First-principles data

DFT (r2SCAN) gives W5Pd2Si10Bi2 (space group I4/mmm) a density ρ of 10.34 g cm⁻³, a formation energy ΔEcp relative to the most competing phases of 121 meV per atom, a cohesive energy per atom of 5.43 eV per atom and a density of states at the Fermi level of 0.41 per eV per atom.

r2SCAN+U gives nickel sesquioxide (Ni2O3) (space group Fddd) a mean atomic volume of 9.9 Å³/atom.

DFT (r2SCAN) gives a (010) slab of CoBO3 (space group Ama2) a valence band maximum below the vacuum level of 7.41 eV.

r2SCAN+rVV10 predicts that Na7SBr2 (space group P4/mmm) has a width of the transparency window above the lowest plasmon of 2.77 eV, a width of the hyperbolic energy window of 0.29 eV, a chroma in the L*a*b* color space of 50, a CIE L* of 81, an a* (+ red, − green) of 2 and a b* component in CIE L*a*b* color space of 50.